First-principles data

Crystal	Symmetry	Theory	Calculated VBM–CBM gap [eV]
PNF2	Cmc2_1, orthorhombic	TASK	7.63